Computed values

Formula & System & Method & Remark & ΔE_ads, reactive, from the gas phase (exothermic < 0) [eV] \\
\hline
H₂O₂ on the hydroxylated (1̄11) facet of monoclinic-phase ZrO₂ bearing 4.5 bridging OH nm⁻² & coverage 0.75 per nm², reacted: split into O2H (on Zr) and H (on O), 1 O-H bond opened & RPBE-D3//r2SCAN+rVV10 & not checked against measurements; other products may be lower & -1.14 \\
HF adsorbed on hydroxylated monoclinic HfO2(-111), with 2.3 terminal OH, 2.3 bridging OH and 2.3 H2O per nm² & coverage 0.76 per nm², reacted: split into F (on Hf) and H (on O), 1 F-H bond opened & ωB97M-V//r2SCAN+rVV10 & not checked against measurements; other products may be lower & -1.74 \\
OH on clean Ti(0001) & coverage 0.84 per nm², reacted: split into O (on Ti) and H (on Ti), 1 O-H bond opened & vdW-DF2 & the same calculation in r2SCAN+rVV10 missed its lab check; other products may be lower & -6.99 \\
TiCl₄ adsorbate on a clean bixbyite In₂O₃(111) slab & coverage 0.56 per nm², reacted: split into TiCl3 (on In and O) and Cl (on In), 1 Ti-Cl bond opened & r2SCAN+rVV10 & not checked against measurements; other products may be lower & -3.20 \\
CO2 adsorbed on bare Mo(110) & coverage 0.89 per nm², reacted: split into O (on Mo) and CO (on Mo), 1 C-O bond opened & vdW-DF2 & the same calculation in r2SCAN+rVV10 missed its lab check; other products may be lower & -2.59 \\
BCl₃ adsorbed on the clean, buckled-dimer Si(100)-p(2×2) surface & coverage 0.85 per nm², reacted: split into BCl2 (on Si) and Cl (on Si), 1 B-Cl bond opened & ωB97M-V//r2SCAN+rVV10 & the same calculation in r2SCAN+rVV10 missed its lab check; other products may be lower & -2.50 \\
HCOOH adsorbed on dried amorphous SiO2, with strained, exposed Si and 1.4 free OH per nm² & coverage 0.69 per nm², reacted: split into CHO2 (on Si) and H (on O), 1 O-H bond opened & HSE06-D3//r2SCAN+rVV10 & the same calculation in r2SCAN+rVV10 missed its lab check; one small patch, and a learned potential made the glass; the surface is metastable, as it has a lower form; other products may be lower & -2.86 \\
AsH3 adsorbed on bare Co(0001) & coverage 1.19 per nm², reacted: split into As (on Co) and 3 × H (on Co), 3 As-H bonds opened & vdW-DF2 & the same calculation in r2SCAN+rVV10 missed its lab check; other products may be lower & -2.09 \\
H₂S on hydroxylated bixbyite Y₂O₃(111) with 3.1 bridging OH per nm² & coverage 0.52 per nm², reacted: split into SH (on Y) and H (on O), 1 S-H bond opened & HSE06-D3//r2SCAN+rVV10 & not checked against measurements; other products may be lower & -2.18 \\
BCl₃ on fluorinated rutile SnO₂(110) (4.7 terminal F and 4.7 bridging F per nm²) & coverage 0.78 per nm², reacted: split into BFCl2 (with F from the surface, unbound) and Cl (on Sn), 1 B-Cl bond opened & RPBE-D3//r2SCAN+rVV10 & not checked against measurements; depends on the slab's thickness; other products may be lower & -1.06 \\
GaEt3 adsorbed on fluorinated wurtzite ZnO(10-10), with 11.9 F per nm² & coverage 0.75 per nm², reacted: split into GaC4H10 (on F and O) and C2H5 (on Zn), 1 Ga-C bond opened & ωB97M-V//r2SCAN+rVV10 & not checked against measurements; the surface is metastable, as it has a lower form; other products may be lower & -1.78 \\
SiH₄ on fluorinated rutile TiO₂(110) (5.2 terminal F and 5.2 bridging F per nm²) & coverage 0.87 per nm², reacted: split into SiH2F2 (with F2 from the surface, unbound) and H2 (unbound), 2 Si-H bonds opened and 1 H-H bond formed & rev-vdW-DF2//r2SCAN+rVV10 & not checked against measurements; electrons probably enter the slab's conduction band, so it's sensitive to the cell and method; depends on the slab's thickness; the surface is metastable, as it has a lower form; other products may be lower & -2.35 \\